First-principles data

r²SCAN run on CdZnGeO₄ (space group I2₁2₁2₁, orthorhombic), Sn at the Ge position, 1 out of 4 finished: length of lattice vector a = 6.960 angstrom, b lattice parameter = 7.160 angstrom, c-axis lattice parameter = 7.547 angstrom, average distance from the dopant site to its 4 nearest neighbors = 1.964 angstrom, ΔV_atom/V_atom = 2.030 %